Calculated properties

Task: estimate the ωB97M-V/SMD//B3LYP-D4 result for the Si(OH)2(CH3)(OSiH3) + H2O2 reaction yielding Si(OH)2(CH3)(OOH) + SiH3(OH) in water (1 mol dm⁻³ in pure water, undissociated forms, no explicit solvent) (remark: checked against only a few measurements).
Answer: Gibbs energy of reaction at 25 °C 25.6 kJ/mol and electronic energy of reaction 29.4 kJ/mol

Task: estimate the PBEsol ΔSCF on r²SCAN+rVV10 geometries result for a surface Hf atom (bonded to 7 O; 1.8 Å below the adsorbate-free surface's top heavy atom) beside reacted CF3COOH (split into C2F3O2 (on Hf) and H (on O)) on hydroxylated monoclinic HfO2(-111), with 2.3 terminal OH and 2.3 bridging OH per nm² (coverage 0.76 per nm²) (remark: its lab check passed, but had no case like this; other products may be lower; less sure for a transition metal in a compound).
Answer: core-level Hf 4f7/2 binding-energy shift (relative to the substrate's own line) 0.16 eV

Task: estimate the rev-vdW-DF2 result for acac* + N2H4* → Hacac* + NH2NH* on Ru(10-11) (Hacac: acetylacetone (enol), acac: acetylacetonate) (remark: this method missed its lab check; the barrier may be too low, as DFT didn't follow the whole path).
Answer: activation barrier from the separately adsorbed reactants 0.84 eV

Q: What does PBEsol on r²SCAN geometries give for Cu substituted at the Pd position in non-crystalline Pd80Si20 (unweighted average over sites) (remark: not checked against measurements; a learned potential made the glass; sites were chosen for an easy hop of the host's atom)?
A: The barrier to hop into a neighbouring Pd vacancy is 0.26 eV.